Al6 As2 P1 Sb3 (space group P3m1, No. 156) by revTPSS (remark: doubtful: it includes the strain energy of another functional's geometry) => formation energy from the elements -0.2 eV atom⁻¹
As2 Ca1 Ga2 O7 (space group R32, No. 155) by HSE06 hybrid DFT => lowest zone-center optical phonon frequency (negative if imaginary) 48.90 cm⁻¹
Pt2 Y1 Zn1 (space group P4/mmm, No. 123) by r2SCAN meta-GGA => mean atomic volume 17 Å³ per atom
Hg2 Se1 Te3 Zn2 (space group P-4m2, No. 115) by PBE0 => calculated band gap Eg 1.2 eV